tetragonal Cu2InGaS4 (I-4), +5.4% [001]/[110] shear strain / DFT-HSE06 (remark: without LO-TO splitting) / ω_max(Γ): 353 cm-1
orthorhombic BaMg2S3 (Immm) / DFT-r2SCAN / average volume per atom: 23 Å³ per atom